Task: estimate the r²SCAN result for Ni3PdSn3 in Cm.
Answer: mean Pd-site bond distance (CN = 9) 2.751 Å